Simulation summary

Fe3VO6 [Pna21]; r2SCAN+U; largest atomic moment 3.87 μB; magnetisation 0.33 T; lead of parallel spins over the best other order -192 meV per magnetic atom
Na3FeO2 [P42/mnm]; DFT (r2SCAN); density 2.71 g/cm³; energy above competing phases 82 meV/atom; cohesive energy 3.51 eV/atom
fluorite-type plumbous fluoride; r2SCANh; calculated band gap 5.68 eV [experimental value: band gap = 5.0 eV (CaF2 type, approximate)]
Gd3 Pt5 Se1 [I4/mmm]; DFT (r2SCAN); volume 20.1 Å³/atom
As2 Fe1 K1 Ni1 [P4/nmm], double counting: fixed, kelvin: 600; PBEsol+DMFT at 600 K with a fixed double counting, paramagnetic; paramagnet's gap by DMFT 0.0 eV; mass enhancement by DMFT 2.5; electronic heat capacity coefficient γ by DMFT, per formula unit 32.7 mJ/(mol K²); paramagnet's largest lasting local moment along one axis by DMFT 1.5 μB; largest instantaneous local moment along one axis by DMFT 2.25 μB
Cl5 Li1 Rb2 Tl2 [P4/m]; r2SCAN+rVV10; volume 27.3 Å³/atom
LiMgF3 [R3c]; hybrid DFT (HSE06); volume 10.0 Å³/atom
scheelite-type silver(I) perrhenate, gap: HSE06, wavelength: 1550, thickness: 500; r2SCAN with spin-orbit coupling, by independent particles and with the shift to HSE06's gap, at long wavelengths; long-wave refractive index by independent particles with spin-orbit coupling 2.17; long-wave birefringence by independent particles with spin-orbit coupling 0.034
Br6 Pb1 Rb2 [Fm-3m]; r2SCAN+rVV10; formation energy -1.25 eV/atom
B3AsO6 [C2]; DFT-PBE; calculated band gap 4.92 eV
Ge3 I8 Lu2 Y6 [P2/m]; r2SCAN+rVV10; volume 32.7 Å³/atom
Ba2 Hg1 O6 W1 [I4/m]; DFT (r2SCAN); density 8.32 g/cm³; cohesive energy 5.36 eV/atom